First-principles data

According to r²SCAN+rVV10, a Cl atom (in BCl2; bonded to B; one of 2 alike) of reacted BCl3 (split into BCl2 (on N) and Cl (on Si)) on bare β-Si3N4(10-10) (coverage 0.76 per nm²) (remark: other products may be lower) has a bond length Cl-B of 1.75 Å and a height above the adsorbate-free surface's top heavy atom of 2.5 Å.